{"compound": "NiAl2", "space_group": "Fm-3m", "system": "at the lattice parameters of PdAl2", "method": "GGA-PBEsol", "density of states within about 0.2 eV of the Fermi level [states/eV per atom]": 0.480, "mean Fermi velocity [10⁵ m/s]": 8.458, "largest spin moment on one atom [μB]": 0.000, "Poisson's ratio (Hill average)": 0.236, "longitudinal speed of sound in a polycrystal [km/s]": 5.725, "transverse speed of sound in a polycrystal [km/s]": 3.364}
{"compound": "Cs3RbSe2", "space_group": "I-42d", "method": "HSE", "density [g/cm³]": 3.646, "mean distance to the nearest neighbour [Å]": 3.596, "lattice constant a [Å]": 8.363, "lattice constant c [Å]": 16.73}
{"compound": "Pd2AuCuSn4", "space_group": "P312", "method": "LDA", "density of states within about 0.4 eV of the Fermi level [states/eV per atom]": 0.383}
{"compound": "TaNbInB", "space_group": "P-3m1", "method": "GGA-PBEsol", "elastic constant C33 [GPa]": 275.2, "elastic constant C44 [GPa]": 115.7, "Poisson's ratio (Hill average)": 0.252, "longitudinal speed of sound in a polycrystal [km/s]": 5.331, "transverse speed of sound in a polycrystal [km/s]": 3.070, "elastic Debye temperature [K]": 402.3}
{"compound": "CrIr3", "space_group": "Pm-3m", "system": "+0.75% [111] uniaxial strain", "method": "TPSS", "density of states within about 0.2 eV of the Fermi level [states/eV per atom]": 0.712, "mean Fermi velocity [10⁵ m/s]": 5.740, "spin polarisation near the Fermi level [%]": 42.25, "largest spin moment on one atom [μB]": 1.845, "energy relative to the unstrained cell [meV/atom]": 1.535, "uniaxial stress, positive in tension [GPa]": 4.824}
{"compound": "B2 CoGa", "space_group": "Pm-3m", "system": "+1.2% uniaxial strain along [001]", "method": "GW (G0W0 from PBE)", "density of states within about 0.2 eV of the Fermi level [states/eV per atom]": 0.680, "mean Fermi velocity [10⁵ m/s]": 2.232}
{"compound": "W2Ru2Cu3Ni", "space_group": "Pmmm", "method": "r²SCAN", "density of states within about 0.4 eV of the Fermi level [states/eV per atom]": 0.716, "energy relative to the Fmmm order [meV/atom]": -2.303}
{"compound": "Ni3Te4", "space_group": "R-3m", "system": "external pressure of 10 GPa", "method": "HSE", "volume [Å³/atom]": 18.1}
{"compound": "SrCaNi2Al6", "space_group": "Amm2", "method": "LDA", "density of states within about 0.2 eV of the Fermi level [states/eV per atom]": 0.506}
{"compound": "Pt3Sn", "space_group": "Fm-3m", "method": "OFR2", "density of states within about 0.2 eV of the Fermi level [states/eV per atom]": 0.451, "mean Fermi velocity [10⁵ m/s]": 7.885}
{"compound": "FeZnSn2O6", "space_group": "R3", "method": "AM05", "net moment [μB/atom]": 0.41}
{"compound": "Sc2S3", "space_group": "Fddd", "system": "-1.2% biaxial strain in the (001) plane", "method": "r2SCAN+D3(BJ)", "volume [Å³/atom]": 20.5}
{"compound": "CrFe5Ni", "space_group": "R3m", "method": "GGA-PBEsol", "energy of formation [eV/atom]": 0.09}
{"compound": "Co11Si5", "space_group": "Pm-3m", "method": "MACE-MPA-0 (machine-learned potential)", "remark": "without LO-TO splitting", "top optical phonon [cm-1]": 363}
{"compound": "GeBiSbTe4", "system": "isolated sheet", "method": "GGA-PBEsol", "ionization energy [eV]": 4.96}
{"compound": "Ba2IrO6", "space_group": "Fm-3m", "system": "+4.5% equibiaxial strain in (110), other strain components zero", "method": "r2SCAN+SOC", "density of states within about 0.2 eV of the Fermi level [states/eV per atom]": 0.689, "energy relative to the unstrained cell [meV/atom]": 24.22, "mean in-plane stress, positive in tension [GPa]": 5.017}
{"compound": "Hf2Pd2GaBi", "space_group": "P-4m2", "method": "vdW-DF3-opt1", "shear modulus (Hill average) [GPa]": 50.77, "Young's modulus (Hill average) [GPa]": 134.6, "elastic constant C11 [GPa]": 204.9, "elastic constant C12 [GPa]": 78.23, "elastic constant C13 [GPa]": 101.7}
{"compound": "BaP2O4H4", "space_group": "Ccce", "system": "+0.5% [001] uniaxial strain", "method": "r2SCAN+D3(BJ)", "longest distance from P to its first shell of neighbours [Å]": 1.512}
{"compound": "α-trilithium nitride", "system": "+2% (0001) biaxial strain", "measured": "unstrained Li3N (P6/mmm): band gap 2.2 eV (300 K)", "method": "HSE", "calculated band gap [eV]": 1.93}
{"compound": "Hg4Se3Te", "space_group": "R3m", "system": "+1% (0001) biaxial strain", "method": "GGA-PBEsol", "volume [Å³/atom]": 30.7}
{"compound": "YFeCd5", "space_group": "P4/mmm", "system": "-0.8% biaxial strain in the (110) plane", "method": "HSE", "remark": "not the ground state", "calculated band gap [eV]": 0.00}
{"compound": "PdAuSb2", "space_group": "P-3m1", "system": "external pressure of 2 GPa", "method": "r²SCAN", "elastic constant C13 [GPa]": 78.14, "elastic constant C33 [GPa]": 188.0, "elastic constant C44 [GPa]": 18.36, "Poisson's ratio (Hill average)": 0.415, "longitudinal speed of sound in a polycrystal [km/s]": 3.633, "transverse speed of sound in a polycrystal [km/s]": 1.388}
{"compound": "Mn2NiPdAl4", "space_group": "Pmmm", "system": "+3% (001) biaxial strain", "method": "GGA-PBEsol", "density of states within about 0.4 eV of the Fermi level [states/eV per atom]": 0.519, "spin polarisation near the Fermi level [%]": -24.76, "largest spin moment on one atom [μB]": 2.237, "energy relative to the unstrained cell [meV/atom]": 16.14, "mean in-plane stress, positive in tension [GPa]": 6.708}
{"compound": "Na2AlH5", "space_group": "P4/mmm", "method": "N12", "remark": "without LO-TO splitting", "top optical phonon [cm-1]": 1926}